According to HSE06 hybrid DFT, Zr2WN3 [Immm, No. 71] has an electronic density of states near the Fermi level (within about 0.2 eV) of 0.287 states/eV per atom.